{"formula": "non-crystalline InGaZnO4 formed by cooling at 270 kelvin per picosecond", "case": "O atom (bonded to 3 In and 1 Ga; to 2 In and 1 Ga without the defect; 3.25 Å from the defect) at an O vacancy (charge +2; the missing O was bonded to 2 In and 1 Ga; nearest metals In at 2.6 Å, In at 2.6 Å, Zn at 2.8 Å, In at 2.9 Å and Ga at 3.1 Å)", "xc": "LAK on r2SCAN geometries", "remark": "such values missed their lab check; a learned potential made the glass", "NQCC C_Q for ¹⁷O [MHz]": 3.90}
{"formula": "amorphous SiO2 film surface with an areal OH density of 4.1/nm²", "case": "reaction AsH3 → AsH2* + H* (with the H going to the surface's O, opening one of the surface's Si-O bonds), 1.45 nm² cell", "xc": "r2SCAN+rVV10", "remark": "one patch of a glass that a learned potential made; the slab has a lower form", "H–O separation at the saddle point for the bond that forms [Å]": 1.08, "As–Si separation at the saddle point for the bond that forms [Å]": 2.87, "As–H separation at the saddle point for the bond that breaks [Å]": 2.02, "O–Si separation at the saddle point for the bond that breaks [Å]": 1.78, "lower bound on ν_imag of the transition state [cm-1]": 531, "ZPE(TS) − ZPE(separated reactants) [eV]": -0.02}